First-principles data

PET-OMat-S+D3(BJ) (machine-learned potential) gives CsRbIn$_2$Br$_6$ (#8) a polycrystalline shear wave velocity of 0.945 km/s and a Debye temperature from elastic wave velocities of 90.81 K.
PET-MAD-S 1.6 (machine-learned potential) predicts that Fr$_3$Cs$_3$H$_2$F$_4$ (#12) has a polycrystalline shear wave velocity of 1.375 km/s and a Debye temperature from elastic wave velocities of 146.7 K.
PET-OMat-S (machine-learned potential) predicts that Zr$_8$FeNiCo$_2$ (#89) has a polycrystalline shear wave velocity of 1.558 km/s and a Debye temperature from elastic wave velocities of 198.9 K.
GGA-PBEsol gives Ni5In (P-62m) a polycrystalline shear wave velocity of 2.592 km/s and a Debye temperature from elastic wave velocities of 380.6 K.
GGA-PBEsol predicts that MgCd$_3$S$_2$Te$_2$ (#42) has a polycrystalline shear wave velocity of 1.733 km/s and a Debye temperature from elastic wave velocities of 189.8 K.
GGA-PBEsol predicts that La6AlInC2 (Fm-3m) has a polycrystalline shear wave velocity of 2.425 km/s and a Debye temperature from elastic wave velocities of 266.2 K.
PET-OMat-S (machine-learned potential) predicts that Hf$_3$ZrN$_4$Se$_2$ (#8) has a polycrystalline shear wave velocity of 3.005 km/s and a Debye temperature from elastic wave velocities of 401.9 K.
MACE-MPA-0 (machine-learned potential) gives MgPb$_2$SnSe$_3$S (#6) a polycrystalline shear wave velocity of 1.481 km/s and a Debye temperature from elastic wave velocities of 164.9 K.
PET-OMat-S (machine-learned potential) predicts that Mn$_3$FeCo$_2$Ni$_2$ (#21) has a polycrystalline shear wave velocity of 3.460 km/s and a Debye temperature from elastic wave velocities of 513.8 K.
EAM (force field) predicts that Zr$_8$CoNi$_3$ (#89) has a polycrystalline shear wave velocity of 2.201 km/s and a Debye temperature from elastic wave velocities of 282.4 K.
r2SCAN meta-GGA gives ScGaSb$_2$S$_6$ (#6) (remark: doubtful: it relaxed to a cell whose proportions differ from the given one's by over 8%) a polycrystalline shear wave velocity of 1.892 km/s and a Debye temperature from elastic wave velocities of 210.9 K.
r2SCAN meta-GGA predicts that ScInSe$_3$ (#11) has a polycrystalline shear wave velocity of 1.673 km/s and a Debye temperature from elastic wave velocities of 183.3 K.
r2SCAN meta-GGA gives Fe$_2$Ni$_3$Pt (#123) a polycrystalline shear wave velocity of 2.533 km/s and a Debye temperature from elastic wave velocities of 370.5 K.
GGA-PBEsol predicts that CrMoPd$_8$ (#83) (remark: not the ground state) has a polycrystalline shear wave velocity of 2.683 km/s and a Debye temperature from elastic wave velocities of 367.9 K.
SevenNet-0 (machine-learned potential) gives Zr$_3$Te$_2$Se (#155) a polycrystalline shear wave velocity of 2.263 km/s and a Debye temperature from elastic wave velocities of 265.1 K.
GGA-PBEsol gives Ga$_5$N$_2$P$_2$As (#44) a polycrystalline shear wave velocity of 3.403 km/s and a Debye temperature from elastic wave velocities of 442.2 K.